DFT results

clean (111) surface of copper, reaction Hf(OiPr)4 → Hf(OiPr)3* + OiPr* (Hf(OiPr)4 = tetraisopropoxohafnium), slab cell with a surface area of 1.48 nm² by r2SCAN+rVV10 -> Bader charge of the reacting Cu atom at the transition state -0.05 e, Bader charge of the reacting Hf atom at the transition state 2.43 e, Bader charge of the reacting O atom at the transition state -1.14 e